First-principles data

Formula; Space group; Case; Theory; Remark; Result
additional C atom in a-Ir45Ta55; -; in one cell, at the highest saddle of the easiest endless path, with nearby atoms Ta 2.05, Ir 2.06, Ta 2.08, Ta 2.16 Å away; r²SCAN; a learned potential made the glass; "imaginary wavenumber of C with the host held fixed, lowest of its three modes 158 cm-1; C vibrational frequency (host atoms fixed, middle of three modes) 587 cm-1; highest of the three normal-mode frequencies of carbon in a rigid host 717 cm-1"
low-density SiO2 glass; -; reaction Si-O + H2 → Si-H + H-O of one molecule with one Si-O bond, one typical bond, r = 1.62 Å, θ(Si–O–Si) = 129°, nearest neighbors of attacked Si: 4 O, of leaving O: 2 Si; r2SCAN+rVV10; "barely checked against measurements; the glass is a bond-switching model; probably about 0.2 eV too low, to judge by coupled cluster on molecules"; "ETS (vs. free gas + empty glass) 2.54 eV; energy barrier relative to the most stable pre-reaction complex at the bond 2.64 eV"
IrAl3; P63/mmc; Na3As-type, uniaxial tension along [10-10], other stress components relaxed; RPBE; -; "Cauchy stress at 11.2% tensile strain 7.88 GPa; Cauchy stress at 11.6% tensile strain 7.86 GPa; Cauchy stress at 11.9% tensile strain 6.24 GPa; Cauchy stress at 12.5% tensile strain 4.44 GPa"
TiN(111)/Hf0.5Zr0.5O2 (orthorhombic)/TiN(111) + 5.6 O/nm²; -; "O atom (bonded to 1 Hf at 2.10 Å, 2 Zr at 2.10 to 2.19 Å and 1 Mg at 2.11 Å; bonded to the added Mg; 3.8 Å into the orthorhombic Hf0.5Zr0.5O2 from the electrode's outer plane that the polarization points towards) at Mg on Hf's site (3.0 Å into the orthorhombic Hf0.5Zr0.5O2 from the electrode's outer plane that the polarization points towards) in a stack"; r²SCAN; "one small model of the interface; the oxide has a head-to-head domain wall"; "ground-state net Bader charge on the oxygen atom -1.39 e; occupancy gain of the atom carrying the core hole (states within about ±1 eV of EF) 0.01"
the aqueous cleavage of the Ge-H bond of GeH3-H by OH⁻ with N(CH3)4⁺; -; 3 further explicit waters, etchant at 1 mol/L, its parts already together, associative path; B3LYP-D4/C-PCM; "this method missed its lab check; rough, as its top isn't a saddle; ωB97M-V's barriers for Ge and SiGe are far above those from measured etch rates"; G(top) − G(bottom) at 25 °C for the two points that set the ωB97M-V barrier 130.6 kJ mol⁻¹
amorphous In-Ga oxide (In:Ga = 1:2); -; "O atom (bonded to 3 Ga; 2.47 Å from the defect) at an O vacancy holding two H (charge +2; as one H on metal and a hydroxyl; the missing O was bonded to 2 Ga; nearest metals Ga at 1.8 Å, Ga at 2.0 Å, Ga at 2.7 Å, In at 3.3 Å and In at 3.5 Å)"; r²SCAN; "such values missed their lab check; a learned potential made the glass"; "oxygen-17 quadrupolar coupling C_Q 4.19 MHz; asymmetry parameter of the nuclear quadrupole interaction 0.63"
interstitial O near the interface of SiO2 on the polar faces of 4H-SiC (model 3); -; 0.3 Å into the 4H-SiC from interface 1, the Si face, (0001), of 4H-SiC against SiO2, bonded to 2 Si at charge 0, bonded to 2 Si at charge -2; TASK; "one site in one model; the defect moves or rebonds away from this site; its depth differs with its charge; the same calculation in HSE06 missed its lab check"; Hubbard U of the defect level, U_eff, with q = -1 as the middle charge state -0.30 eV
tetragonal P42/nmc HfO2 with N occupying 3.12% of anion sites and compensating V_O on 1.56% of O sites; -; in-plane lattice fixed to that of the (001)-oriented polar phase under -2% biaxial strain, own lowest-energy orientation, Hf32O61N2 supercell; r2SCAN+rVV10; "this method missed its lab check; the tetragonal cell is distorted, and is tetragonal only on average"; energy above the polar Pca2_1 film 47.8 meV per formula unit
Rh; Fm-3m; under uniaxial strain perpendicular to (110), in-plane lattice parameters fixed; r²SCAN; "run without spin, though a magnetic state lies lower at the highest stress; past the first instability in r2SCAN"; "elastic strain energy per atom under a tensile strain of 48% 1288.6 meV atom⁻¹; elastic strain energy per atom under a tensile strain of 51% 1381.4 meV atom⁻¹; elastic strain energy per atom under a tensile strain of 54% 1473.6 meV atom⁻¹; elastic strain energy per atom under a tensile strain of 57% 1564.9 meV atom⁻¹"
Pb2ZrTiO6; R3m; Ag incorporated on the Pb sublattice, at the 3a Wyckoff position with 9 O nearest neighbours, average distance 2.77 Å; DD-RSH-CAM; "a charge may not be stable; this method missed its lab check on levels"; "zero-phonon line (ZPL) for hole capture at q = -2 3.34 eV; reorganisation energy λ for hole capture by a centre of charge -2 1.01 eV; average phonon energy for hole capture in charge state -2 80 meV; classical barrier for nonradiative hole capture in charge state -2 1.34 eV; Eem (radiative h⁺ capture, initial charge -2) 2.33 eV; emission linewidth at 300 K for hole capture by the -2 charge state 0.70 eV"
protonolysis reaction Ga(C2H5)3 + CH3C(O)OH → Ga(CH3C(O)O)(C2H5)2 + C2H6 in the gas phase; -; -; ωB97X-D3(BJ); -; "length of the reacting Ga–C bond in the first reactant 1.98 Å; Mayer bond order in reactant 1 of the Ga–C bond involved in the reaction 1.01; q_Hirshfeld(Ga) in the first reactant 0.50 e; reacting H-O bond distance in reactant 2 0.97 Å; Mayer bond order of the reacting H-O bond in the second reactant 0.95"
amorphous In-Zn-O with In:Zn = 1:5; -; "Zn atom (bonded to 4 O; 3.54 Å from the defect) at an O vacancy (charge 0; the missing O was bonded to 1 In and 3 Zn; nearest metals Zn at 1.7 Å, Zn at 1.9 Å, Zn at 2.0 Å, In at 2.6 Å and Zn at 3.1 Å)"; HSE06 on r2SCAN geometries; "such values missed their lab check; a learned potential made the glass; it may ionize in a larger cell"; ⁶⁷Zn quadrupole coupling constant (C_Q) 23.9 MHz
ZnInGaO4; R3m; Mg incorporated on the Zn sublattice, ordered structure, neutral charge state, defect concentration 1×10²⁰ cm⁻³; PBEsol (partly with r2SCAN force constants) + T-matrix and Boltzmann transport; "the same calculation in r2SCAN missed its lab check; the real, disordered material conducts heat much less well"; mean phonon-defect scattering rate at 1.5 THz (mass perturbation only) 0.21 ns⁻¹
amorphous In-Zn-O with In:Zn = 1:3; -; "O atom (of a hydroxyl; neighbours Zn at 2.04 Å (which has 4 O), Zn at 2.14 Å (5 O), In at 2.21 Å (6 O); H at 1.015 Å; 1.01 Å from the defect) at interstitial H (charge -1; as a hydroxyl; nearest metals Zn at 2.3 Å, Zn at 2.5 Å, Zn at 2.7 Å, In at 2.7 Å and In at 2.7 Å)"; r2SCAN ΔSCF; "a learned potential made the glass; it may ionize in a larger cell; metals trap two of the electrons, and in HSE06 such forms are almost never as stable as charge +1; without the cell's charged background, about 0.2 eV higher per unit of positive charge"; O 1s BE shift vs. mean O BE of the defect-free film 0.83 eV
amorphous In-Ga oxide (In:Ga = 1:5); -; "Ga atom (neighbours O at 1.89, 1.93, 1.93 and 2.14 Å; H at 1.65 Å; nearest metal Ga at 2.89 Å; 1.65 Å from the defect) at an O vacancy holding one H (charge +1; as H on metal; the missing O was bonded to 1 In and 2 Ga; nearest metals Ga at 2.0 Å, In at 2.1 Å, Ga at 3.0 Å, Ga at 3.1 Å and Ga at 3.6 Å)"; LAK ΔSCF on r2SCAN geometries; "not checked against measurements; a learned potential made the glass; without the cell's charged background, about 0.2 eV higher per unit of positive charge"; Ga 2p BE shift vs. mean Ga BE of the defect-free film 0.84 eV
interstitial Co atom in organosilicate glass (SiCOH) with 25% CH2 bridges; -; Fermi level at the middle of the band gap; HSE06 on r2SCAN geometries; "not checked against measurements; the glass is a bond-switching model"; preferred charge state 1 e
the reaction Ni(CH2CHCH2)(Cp)* → Ni(Cp)* + CH2CHCH2* on Ni-terminated δ-Ni2Si(100) (axes b < a < c) precovered with 7.6 H per nm²; -; 1.05 nm² cell; r2SCAN+rVV10//rev-vdW-DF2; "the same calculation in rev-vdW-DF2 missed its lab check on clean surfaces' barriers; the layer rearranges into a higher form than its reference, and a lower one may exist; close to its periodic image, so may depend on the cell's size; a lower path may have been missed; only an estimate, as no saddle converged"; energy of the activated complex relative to the reactant in the gas phase -1.58 eV
bixbyite Y2O3; -; pair made of Al incorporated on the Y sublattice and interstitial O, charge 0, C1 symmetry, local vibrational mode: the 2nd highest of 2, mainly a stretch of O-Al; r²SCAN; may lie within the host's longitudinal optical band; "fraction of the mode's kinetic energy on one O atom 1.84 Å from the defect Al atom 0.49; kinetic energy distribution (KED) fraction for the Al atom in the defect 0.17"
TaN(111)(Ta-terminated)/HfO2(001)/TaN(111)(Ta-terminated) supercell in short circuit, with HfO2 in the monoclinic P21/c phase; -; 8 cation planes thick, clamped to the polar phase's lattice, twofold axis a along the polar phase's long axis, rock-salt TaN strained to fit the film, abrupt single-domain model, planes counted from an interface, mean of both sides; r2SCAN+rVV10; not checked against measurements; "LDOS at EF (cation plane 1) 0.16 per eV per cation; LDOS at EF (cation plane 2) 0.00685 per eV per cation; LDOS at EF (cation plane 3) 0.00064 per eV per cation; LDOS at EF (cation plane 4) 6.25e-05 per eV per cation"
gaseous SO2(OH); -; name: hydroxodioxosulfur; G0W0@ωB97X-D3(BJ)//ωB97X-D3(BJ); not checked against measurements; "IE of occupied level 7, numbered from the top with degenerate levels merged 16.4 eV; IE of occupied level 8, numbered from the top with degenerate levels merged 17.0 eV; IE of occupied level 9, numbered from the top with degenerate levels merged 17.4 eV; IE of occupied level 10, numbered from the top with degenerate levels merged 17.8 eV; IE of occupied level 11, numbered from the top with degenerate levels merged 18.7 eV; IE of occupied level 12, numbered from the top with degenerate levels merged 19.3 eV"
bixbyite In2O3; Ia-3; Se incorporated on the O sublattice, charge state +4, off-site Se (interstitial–vacancy-like), free-carrier scattering neglected, defect concentration 1×10²⁰ cm⁻³, 300 K, RTA; r2SCAN + T-matrix and Boltzmann transport; "this method missed its lab check on dopants that give free carriers; the defect's scattering is probably a little low"; "frequency below which phonons carry 50% of the heat 1.2 THz; phonon MFP at 50% thermal conductivity accumulation 130 nm"
a-InGaZnO (In:Ga:Zn = 1:2:1); -; "O atom (neighbours Ga at 1.85 Å (which has 4 O), Ga at 1.86 Å (5 O), Zn at 2.08 Å (4 O); 3.37 Å from the defect) at an O vacancy with one H 3.9 Å away (charge -1; as H on metal; the missing O was bonded to 1 In and 2 Ga; the metals nearest to the vacant site are In at 1.4 Å, Ga at 1.7 Å, Zn at 2.2 Å, Ga at 2.8 Å and Zn at 3.6 Å)"; r²SCAN; "not checked against measurements; a learned potential made the glass; metals trap two of the electrons, and in HSE06 such forms are almost never as stable as charge +1; without the cell's charged background, about 0.2 eV higher per unit of positive charge; with the core hole its sign may differ"; "O 1s binding energy shift without final-state effects, relative to the O average in the defect-free film -0.07 eV; initial-state ΔBE(O 1s) vs. the same atom without the defect -0.55 eV"
Mg substituted on the Al site at the Al3Sc (L1₂) Σ11 (113)[1-10] symmetric tilt boundary; -; 0.9 at/nm² of solute; GGA-PBEsol; not checked against measurements; ΔE_seg, most stable site, referenced to the like site in bulk Al3Sc (negative for binding) -0.14 eV
TiN; Fm-3m; open step along [11-2] on the Ti-terminated (111) surface, unreconstructed single-layer step, (243) vicinal, 8.9 Å terraces, lowest-energy PBEsol edge termination at midway chemical potentials, least-coordinated atom Ti with 3 neighbours, 1 excess N per period relative to bulk and terraces; RPBE on rescaled PBEsol geometries; "the same calculation in r2SCAN+rVV10 missed its lab check; the unreconstructed terrace may be unstable against steps"; "step formation energy per period at chemical potentials midway between the elemental limits -992 meV; step formation energy β per unit length (chemical potentials halfway between the elemental limits) -189.3 meV/Å; titanium-rich step-edge formation energy per repeat (μ_Ti at its pure-element value) 542 meV; nitrogen-rich step-edge formation energy per repeat (μ_N at its pure-element value) -2527 meV"